First-principles data

formula  symmetry  system  theory  remark  E_surf [J m-2]
trigonal MgSb2Zr  P-3m1  (10-10) surface plane, 3.5 Å film  PET-OMat-S (machine-learned potential)  -  0.79
orthorhombic AlF5V  Immm  (001) surface plane, 11.3 Å film  DFT-PBEsol  -  0.98
Mg6In2N  Fm-3m  (111) surface, 15.3 Å film  DFT (LDA)  doubtful: it includes the strain energy of another functional's geometry  0.69
monoclinic C2Hf2N3Nb3  C2/m  (100) surface plane, 4.6 Å film  r2SCAN+SOC  doubtful: it includes the strain energy of another functional's geometry  3.81
orthorhombic CN2VZr2  Imm2  (010) surface plane, 4.5 Å film  DFT-r2SCAN  doubtful: it includes the strain energy of another functional's geometry  1.39
rhombohedral Ag4Al2Mg  R-3m  (0001) surface plane, 20.8 Å film  DFT-r2SCAN  -  0.75
tetragonal FeIn2S4  I-42m  (101) surface plane, 4.9 Å film  LDA+SOC  doubtful: it includes the strain energy of another functional's geometry  0.42
orthorhombic KP  P2_12_12_1  (100) surface plane, 6.0 Å film  HISS  doubtful: it includes the strain energy of another functional's geometry  0.31
trigonal AgAl2Au2La  P-3m1  (11-20) surface plane, 11.0 Å film  DFT-HSE06  doubtful: it includes the strain energy of another functional's geometry  1.11
hexagonal AsSe3Ti3  P6_3/m  (0001) surface plane, 8.8 Å film  DFT-r2SCAN  -  0.96
Ba3SrCa2  P4/mmm  (110) surface, 6.6 Å film  DFT-PBEsol  -  0.38
tetragonal Cl4Cu2Zn  I-42m  (101) surface plane, 9.5 Å film  PET-OMat-S (machine-learned potential)  -  0.07
cubic MoNb2Ti  Fm-3m  (110) surface plane, 4.5 Å film  DFT-HSE06  doubtful: it includes the strain energy of another functional's geometry  2.30
tetragonal Ni3Sb  I4/mmm  (100) surface plane, 7.3 Å film  DFT-PBEsol  -  1.98
tetragonal ordered Mg0.2Cd0.8S  I-4m2  (100) surface plane, 6.2 Å film  DFT-PBEsol  -  0.50
monoclinic BBrCl4Sc4  C2/m  (010) surface plane, 3.6 Å film  vdW-DF3-opt2  doubtful: it includes the strain energy of another functional's geometry  0.89